First-principles data

## Sr3Al2Si2 (space group Immm)
r²SCAN results
average volume of strontium atoms by Bader partitioning: 21.7 Å³
average volume of aluminum atoms by Bader partitioning: 20.9 Å³
average volume of silicon atoms by Bader partitioning: 44.4 Å³

## KFePdO4 (space group P2/m, No. 10)
r2SCAN+U results
average volume of potassium atoms by Bader partitioning: 18.8 Å³
average volume of iron atoms by Bader partitioning: 7.9 Å³
average volume of palladium atoms by Bader partitioning: 11.3 Å³
average volume of oxygen atoms by Bader partitioning: 13.9 Å³

## NiAu5Zn6 (space group Immm, No. 71)
r²SCAN results
average volume of nickel atoms by Bader partitioning: 13.3 Å³
average volume of gold atoms by Bader partitioning: 19.6 Å³
average volume of zinc atoms by Bader partitioning: 11.3 Å³

## K6ZnP5 (space group Pmmn, No. 59)
r2SCAN+rVV10 results
average volume of potassium atoms by Bader partitioning: 23.4 Å³
average volume of zinc atoms by Bader partitioning: 18.7 Å³
average volume of phosphorus atoms by Bader partitioning: 37.1 Å³

## copper monotelluride (CuTe) (space group P-3m1, No. 164)
r2SCAN+rVV10 results
average volume of copper atoms by Bader partitioning: 13.8 Å³
average volume of tellurium atoms by Bader partitioning: 33.2 Å³

## Ca8Ni2Ag (space group P-1, No. 2)
r²SCAN results
average volume of calcium atoms by Bader partitioning: 23.0 Å³
average volume of nickel atoms by Bader partitioning: 50.4 Å³
average volume of silver atoms by Bader partitioning: 62.0 Å³

## Ta4Ru5Ge (space group P4/mmm)
r²SCAN results
average volume of tantalum atoms by Bader partitioning: 13.4 Å³
average volume of ruthenium atoms by Bader partitioning: 17.4 Å³
average volume of germanium atoms by Bader partitioning: 12.6 Å³

## Li2PdAuCd4 (space group P4/mmm, No. 123)
r²SCAN results
average volume of lithium atoms by Bader partitioning: 3.6 Å³
average volume of palladium atoms by Bader partitioning: 21.9 Å³
average volume of gold atoms by Bader partitioning: 25.9 Å³
average volume of cadmium atoms by Bader partitioning: 21.4 Å³

## CuAl (space group P-6m2, No. 187)
r²SCAN results
average volume of copper atoms by Bader partitioning: 16.2 Å³
average volume of aluminum atoms by Bader partitioning: 10.3 Å³

## NbWO5 (space group C2/c, No. 15)
r2SCAN+U results
average volume of niobium atoms by Bader partitioning: 9.1 Å³
average volume of tungsten atoms by Bader partitioning: 10.0 Å³
average volume of oxygen atoms by Bader partitioning: 13.3 Å³

## TbMn2 (space group Cmcm, No. 63)
r²SCAN results
average volume of terbium atoms by Bader partitioning: 19.0 Å³
average volume of manganese atoms by Bader partitioning: 20.0 Å³

## Ce2Si7 (space group Cmmm)
r²SCAN results
average volume of cerium atoms by Bader partitioning: 18.9 Å³
average volume of silicon atoms by Bader partitioning: 16.8 Å³

## PtRh5Te12 (space group C2/m, No. 12)
r2SCAN+rVV10 results
average volume of platinum atoms by Bader partitioning: 20.6 Å³
average volume of rhodium atoms by Bader partitioning: 17.5 Å³
average volume of tellurium atoms by Bader partitioning: 28.7 Å³

## NaBi5Nb4O18 (space group Cm)
r²SCAN results
average volume of sodium atoms by Bader partitioning: 8.0 Å³
average volume of bismuth atoms by Bader partitioning: 18.5 Å³
average volume of niobium atoms by Bader partitioning: 9.2 Å³
average volume of oxygen atoms by Bader partitioning: 13.5 Å³

## K3ZnB5O10 (space group P21/c, No. 14)
r²SCAN results
average volume of potassium atoms by Bader partitioning: 19.9 Å³
average volume of zinc atoms by Bader partitioning: 11.3 Å³
average volume of boron atoms by Bader partitioning: 1.7 Å³
average volume of oxygen atoms by Bader partitioning: 17.1 Å³

## C13H13FN2O3 (space group P-1)
r2SCAN+rVV10 results
average volume of carbon atoms by Bader partitioning: 8.8 Å³
average volume of hydrogen atoms by Bader partitioning: 6.1 Å³
average volume of oxygen atoms by Bader partitioning: 15.4 Å³
average volume of nitrogen atoms by Bader partitioning: 17.6 Å³
average volume of fluorine atoms by Bader partitioning: 15.8 Å³

## PtInF7 (space group P21/c, No. 14)
r²SCAN results
average volume of platinum atoms by Bader partitioning: 12.1 Å³
average volume of indium atoms by Bader partitioning: 10.6 Å³
average volume of fluorine atoms by Bader partitioning: 12.9 Å³

## Bi2ZnCoO6 (space group R3, No. 146)
r2SCAN+U results
average volume of bismuth atoms by Bader partitioning: 16.6 Å³
average volume of zinc atoms by Bader partitioning: 8.7 Å³
average volume of cobalt atoms by Bader partitioning: 7.2 Å³
average volume of oxygen atoms by Bader partitioning: 11.6 Å³

## Rb2ThMo3O12 (space group C2/c, No. 15)
r²SCAN results
average volume of rubidium atoms by Bader partitioning: 25.9 Å³
average volume of thorium atoms by Bader partitioning: 17.1 Å³
average volume of molybdenum atoms by Bader partitioning: 10.3 Å³
average volume of oxygen atoms by Bader partitioning: 16.4 Å³

## Sr2InRhO5 (space group Cmc21, No. 36)
r²SCAN results
average volume of strontium atoms by Bader partitioning: 16.1 Å³
average volume of indium atoms by Bader partitioning: 13.0 Å³
average volume of rhodium atoms by Bader partitioning: 13.3 Å³
average volume of oxygen atoms by Bader partitioning: 13.4 Å³

## Zr2Fe3Rh (space group P63/mmc, No. 194)
r²SCAN results
average volume of zirconium atoms by Bader partitioning: 14.3 Å³
average volume of iron atoms by Bader partitioning: 14.3 Å³
average volume of rhodium atoms by Bader partitioning: 19.8 Å³

## Ba8RhPt3 (space group R-3m)
r2SCAN+rVV10 results
average volume of barium atoms by Bader partitioning: 43.8 Å³
average volume of rhodium atoms by Bader partitioning: 41.8 Å³
average volume of platinum atoms by Bader partitioning: 43.2 Å³

## Zr6CuO (space group P-1, No. 2)
r²SCAN results
average volume of zirconium atoms by Bader partitioning: 20.2 Å³
average volume of copper atoms by Bader partitioning: 22.0 Å³
average volume of oxygen atoms by Bader partitioning: 10.5 Å³

## PbBiF5 (space group P1)
r²SCAN results
average volume of lead atoms by Bader partitioning: 20.2 Å³
average volume of bismuth atoms by Bader partitioning: 16.7 Å³
average volume of fluorine atoms by Bader partitioning: 13.4 Å³